First-principles data

Compound  Symmetry  System  Functional  Volume [Å³/atom]
PbGe3  I-42d  -  DFT-HSE06  26.9
AuBa$_{2}$  P$\bar{3}$m1, trigonal  -  DFT-r2SCAN  50.5
NbTi$_{3}$Hf$_{2}$N$_{6}$  P$\bar{6}$m2, hexagonal  -  PET-OMAD-S (machine-learned potential)  10.2
Cu$_{2}$ZrSc$_{3}$  P4/mmm, tetragonal  -2.4% biaxial strain in the (001) plane  DFT-HSE06  19.1
NaCsPH  P3m1, trigonal  -  MACE-MPA-0 (machine-learned potential)  27.6
SnAg$_{3}$KSe$_{4}$  P$\bar{4}$3m, cubic  -  PET-OMat-S (machine-learned potential)  33.2
PtRuO$_{4}$  Cmmm, orthorhombic  -2.4% biaxial strain in the (001) plane  r2SCAN+SOC  10.3
CuIrSiS4  Imma  -  PET-OMat-S (machine-learned potential)  17.0
AuTlI$_{2}$  C2/m, monoclinic  +1% uniaxial strain along [001]  DFT-r2SCAN  42.2
ZnAu$_{2}$GeTe$_{4}$  I$\bar{4}$, tetragonal  -  DFT-HSE06  29.9
ScAsO4  Cmmm  -  PET-OMAD-S (machine-learned potential)  10.7
AuNbTaHf  F$\bar{4}$3m, cubic  -  DFT (LDA)  17.5
Sc$_{3}$Sb$_{2}$Se  P$\bar{3}$m1, trigonal  -  DFT-r2SCAN  23.7
CsNbTeO6  P312  -  DFT-r2SCAN  18.3
Ga$_{2}$YLa  P4/mmm, tetragonal  -  DFT-r2SCAN  24.7
Sn$_{6}$AuNi$_{5}$  R$\bar{3}$, rhombohedral  -  DFT-HSE06  17.8